Computed values

According to rev-vdW-DF2, the reaction RhO(cod)* → RhO* + cod* on Rh(111) (cod: 1,5-cyclooctadiene) (remark: DFT didn't follow the whole path) has a breaking Rh-C bond distance at the TS of 2.99 Å, an absolute value of the transition-state imaginary frequency, frozen slab of 42 cm⁻¹, a transition-state net Bader charge of the adsorbate of -0.48 e and a zero-point energy contribution to the forward activation barrier of -0.11 eV.